{"formula": "C40 NbSi2", "sg": "P6222", "case": "dilute Y solute", "xc": "DFT-r2SCAN", "remark": "it replaces Nb; with a chemical potential of -1.61 eV for the replaced atom", "solution energy relative to the elemental solute [eV]": 0.34}
{"formula": "Al2O4Sr(10-10) slab", "sg": "P6_3, hexagonal", "case": "terminated by 2 O, with O beneath, from the bulk band edges", "xc": "DFT-HSE06", "electron affinity [eV]": 1.41}
{"formula": "BLiO3Sr(010) slab", "sg": "P2_1/c, monoclinic", "case": "O-terminated, with Li beneath, from the bulk band edges", "xc": "DFT-HSE06", "electron affinity [eV]": 0.33}
{"formula": "cation-ordered rocksalt Li3NbO4", "case": "O interstitial", "xc": "DFT-HSE06", "E(+1/+2) - E_VBM [eV]": 0.58, "E_CBM - E(+1/+2) [eV]": 5.06, "E(0/+1) - E_VBM [eV]": 1.18, "E_CBM - E(0/+1) [eV]": 4.47, "E(-2/0) - E_VBM [eV]": 3.58, "E_CBM - E(-2/0) [eV]": 2.07}
{"formula": "monoclinic HfO2", "case": "Ti-Y pair (Ti(Hf)–Y(Hf))", "xc": "DFT-HSE06", "binding energy E_b (positive = bound) for E_F at midgap [eV]": 0.19, "binding energy E_b (positive = bound) for E_F at the CBM [eV]": -0.37, "binding energy E_b (positive = bound) for neutral pair from neutral constituents [eV]": 0.38}
{"formula": "hexagonal La2O3", "case": "C at the O position", "xc": "DFT-r2SCAN", "E(-1/0) - E_VBM [eV]": 2.29, "E(-2/-1) - E_VBM [eV]": 2.95}
{"formula": "Ba6CuPd2", "sg": "C2/m, monoclinic", "xc": "r²SCAN+rVV10", "distance between the nearest barium and palladium atoms [Å]": 3.13, "distance between the nearest barium and copper atoms [Å]": 3.20}
{"formula": "w-BN", "sg": "P6_3mc, hexagonal", "case": "N vacancy", "xc": "r²SCAN with HSE06 band edges", "remark": "further charges may be stable", "E(+2/+3) - E_VBM [eV]": 0.41, "E_CBM - E(+2/+3) [eV]": 6.12, "E(+1/+2) - E_VBM [eV]": 0.62, "E_CBM - E(+1/+2) [eV]": 5.91, "E(-3/+1) - E_VBM [eV]": 4.30, "E_CBM - E(-3/+1) [eV]": 2.23}